First-principles data

Q: What does PBEsol give for ordered Cd₀.₃₇₅Zn₀.₆₂₅S [No. 156]?
A: The mh* (harmonic average over directions) is 0.524 m_e, the polycrystalline shear modulus in the Voigt-Reuss-Hill approximation is 25.72 GPa, the VRH Young's modulus is 68.74 GPa, the C11 is 103.7 GPa and the C12 is 53.56 GPa.

Task: estimate the PBEsol result for Ba2AuCuP2 [P-6m2].
Answer: ρ(300 K) 52.2 micro-ohm cm

Task: estimate the r2SCAN result for BaLaZn₂Ge₂ [No. 164] (in the BaLaZn₂Si₂ lattice).
Answer: mean density of states in a window of roughly ±0.2 eV centred on EF 0.504 states/eV per atom, Drude ħω_p (rms average over x, y and z) 2.372 eV, free-carrier plasma energy in the ab plane 2.804 eV, bare c-axis plasma frequency ωp,c 1.076 eV, orientationally averaged ρλ figure of merit 29.00 10⁻¹⁶ Ω m² and in-plane ρ0 × λ (⊥ c) 21.59 10⁻¹⁶ Ω m²

Task: estimate the PET-MAD-S 1.6 (machine-learned potential) result for In₅Ga₂P₅As₂ [No. 160].
Answer: ΔEf -0.38 eV per atom